Calculated properties

crystal; system; functional; remark; result
chlorinated m-HfO2(-111) (2.3 terminal Cl/nm², 6.9 bridging Cl/nm²); methoxo(methyl)bis(methylcyclopentadienyl)hafnium adsorbed, cell footprint 1.31 nm²; transition-state theory on r²SCAN+rVV10; "not checked against measurements; includes the strain of a crowded layer"; "activation energy for molecular desorption from the Arrhenius equation at 250 °C 0.65 eV; log₁₀ of the Arrhenius prefactor for desorption of the intact molecule, in s⁻¹, at 250 °C 18.7; log10 of the rate coefficient for molecular desorption in s⁻¹ at 150 °C 11.0; log10 of the rate coefficient for molecular desorption in s⁻¹ at 250 °C 12.5"
a-MoO3 with 4.1 OH/nm² (Mo native oxide model); "H2O adsorbed on a full inhibitor layer of bis(dimethylamino)dimethylsilane (bound by SiMe2(NMe2)2 + H* → SiC4H12N* + C2H7N; 2.0 per nm²), cell footprint 1.46 nm²"; transition-state theory on HSE06-D3(BJ)//r²SCAN+rVV10; "r2SCAN+rVV10 missed its lab check on layers' densities and losses; one patch of a glass that a learned potential made"; "activation energy for molecular desorption from the Arrhenius equation at 250 °C 0.70 eV; log10 of the rate coefficient for molecular desorption in s⁻¹ at 150 °C 8.2; log10 of the rate coefficient for molecular desorption in s⁻¹ at 250 °C 9.8; log10 of the rate coefficient for molecular desorption in s⁻¹ at 350 °C 10.8; log10 of the rate coefficient for molecular desorption in s⁻¹ at 450 °C 11.6"
methylated a-SiO2 slab modeling SiOCH, bearing 2.8 Si-CH3 groups and 1.4 OH groups per nm²; "hydridodimethylaluminium adsorbed on a full inhibitor layer of (dimethylamino)trimethylsilane (bound by SiMe3(NMe2) + H* → SiC3H9* + C2H7N; 0.7 per nm²), cell footprint 1.45 nm²"; transition-state theory on optB88-vdW//r²SCAN+rVV10; "not checked against measurements; one patch of a glass that a learned potential made; the slab may have a lower form; with estimated vibrations"; "activation energy for molecular desorption from the Arrhenius equation at 250 °C 0.87 eV; log10 of the rate coefficient for molecular desorption in s⁻¹ at 150 °C 8.7; log10 of the rate coefficient for molecular desorption in s⁻¹ at 250 °C 10.6; log10 of the rate coefficient for molecular desorption in s⁻¹ at 350 °C 12.0"
wurtzite CoO(0001) with 5.7 bridging OH per nm² (a model of cobalt's native oxide), carrying the product of Mo(CO)6 → Mo(CO)5* + CO; H2 adsorbed, cell footprint 1.40 nm²; transition-state theory on HSE06-D3(BJ)//r²SCAN+rVV10; not checked against measurements; "activation energy for molecular desorption from the Arrhenius equation at 250 °C 0.06 eV; log10 of the rate coefficient for molecular desorption in s⁻¹ at 150 °C 12.4; log10 of the rate coefficient for molecular desorption in s⁻¹ at 250 °C 12.6; log10 of the rate coefficient for molecular desorption in s⁻¹ at 350 °C 12.7; log10 of the rate coefficient for molecular desorption in s⁻¹ at 450 °C 12.7"
clean Co(0001); "dicarbonyl(cyclopentadienyl)cobalt adsorbed on a full inhibitor layer of aniline (bound by aniline → C6H6N* + ½ H2; 2.0 per nm²), cell footprint 1.47 nm²"; transition-state theory on optB88-vdW//r²SCAN+rVV10; "not checked against measurements; the inhibitors move aside, over an unknown barrier; with estimated vibrations"; "activation energy for molecular desorption from the Arrhenius equation at 250 °C 0.82 eV; log10 of the rate coefficient for molecular desorption in s⁻¹ at 150 °C 7.4; log10 of the rate coefficient for molecular desorption in s⁻¹ at 250 °C 9.3; log10 of the rate coefficient for molecular desorption in s⁻¹ at 350 °C 10.5"
dimerized Si(100)-(2×1) slab bearing one OH per dimer along one side of the row and one H per dimer along the other; "MoCl5 adsorbed on a full inhibitor layer of (dimethylamino)trimethylsilane (bound by SiMe3(NMe2) + H* → SiC3H9* + C2H7N; 3.4 per nm²), cell footprint 1.18 nm²"; transition-state theory on rev-vdW-DF2//r²SCAN+rVV10; "not checked against measurements; with estimated vibrations"; "activation energy for molecular desorption from the Arrhenius equation at 400 °C 0.47 eV; log10 of the rate coefficient for molecular desorption in s⁻¹ at 250 °C 12.0; log10 of the rate coefficient for molecular desorption in s⁻¹ at 400 °C 13.1"
Mo(110), with half a layer of O in threefold hollows (2×1); "tetrakis(dimethylamido)hafnium adsorbed on a full inhibitor layer of aniline (bound by aniline → C6H6N* + ½ H2; 3.9 per nm²), less one molecule per cell,, 1.82 nm² cell"; transition-state theory on r²SCAN+rVV10; "not checked against measurements; with estimated vibrations"; "activation energy for molecular desorption from the Arrhenius equation at 250 °C 0.81 eV; log₁₀ of the Arrhenius prefactor for desorption of the intact molecule, in s⁻¹, at 250 °C 19.1; log10 of the rate coefficient for molecular desorption in s⁻¹ at 150 °C 9.4; log10 of the rate coefficient for molecular desorption in s⁻¹ at 250 °C 11.3; log10 of the rate coefficient for molecular desorption in s⁻¹ at 350 °C 12.5"
bare Cu(111); "RuO4 adsorbed on a full inhibitor layer of isopropanol (bound by iPrOH → C3H7O* + ½ H2; 3.4 per nm²), 1.48 nm² cell"; transition-state theory on rev-vdW-DF2//r²SCAN+rVV10; "not checked against measurements; the inhibitors move aside, over an unknown barrier; with estimated vibrations"; "activation energy for molecular desorption from the Arrhenius equation at 250 °C 2.57 eV; log10 of the rate coefficient for molecular desorption in s⁻¹ at 150 °C -13.7; log10 of the rate coefficient for molecular desorption in s⁻¹ at 250 °C -7.8; log10 of the rate coefficient for molecular desorption in s⁻¹ at 350 °C -3.8"